With DFT-r2SCAN, we obtain for Sr2ZnSiC6 in P-6m2 a theoretical density of 3.79 g/cc, a signed distance to the hull of all other phases (positive above) of -40 meV atom⁻¹, a cohesive energy Ec of 5.79 eV per atom and a DOS(EF) of 0.31 per eV per atom.